Simulation summary

When an O vacancy with added Cl near the interface of amorphous Al2O3 on amorphous SiO2 (0.6 Å into the amorphous Al2O3 from interface 1) is calculated with HISS (remark: one site in one model; not checked against measurements), the binding energy of Cl relative to a free Cl atom (positive if bound), charge state +1 before and after binding is 4.25 eV.

We ran HISS on a C dangling bond with three Si neighbors and an added Cl atom near the 4H-SiC(0001)/Al2O3 interface (1.0 Å deep in 4H-SiC, interface 2, C-face (000-1) 4H-SiC/Al2O3) (remark: one site in one model; the site was built around H, so may be tight; a lower structure may be missing; includes a wider rearrangement of the stack; not checked against measurements) and found that its binding energy of Cl relative to a free Cl atom (positive if bound), charge state 0 before and after binding is 2.44 eV and its energy gained on binding a free Cl atom with the Fermi level at the top of the 4H-SiC valence band is 2.44 eV.

When the Cl-decorated V_O near the interface of amorphous Al2O3 on ZnO(11-20) (0.5 Å into the a-Al2O3 from interface 1) is calculated with HSE06 (remark: one site in one model; a lower structure may be missing; not checked against measurements), the Cl BE w.r.t. isolated atom (Fermi level at ZnO VB maximum, positive = bound) is -0.53 eV, the BE w.r.t. free Cl atom (positive = bound, midgap EF in ZnO) is 0.73 eV and the energy gain on capture of a neutral Cl atom from vacuum (Fermi level at the ZnO conduction-band minimum, positive if exothermic) is 1.99 eV.

We ran r2SCAN on a regular Si-Si bond with added Cl near the interface of SiO2 on Si0.75Ge0.25(001) strained to Si (1.6 Å into the Si0.75Ge0.25 from interface 1) (remark: one site in one model; the passivant doesn't stay bonded at the defect; its depth differs with its charge; not checked against measurements) and found that its BE w.r.t. free Cl atom (positive = bound, midgap EF in Si0.75Ge0.25) is 1.87 eV and its energy gain on capture of a neutral Cl atom from vacuum (Fermi level at the Si0.75Ge0.25 conduction-band minimum, positive if exothermic) is 2.15 eV.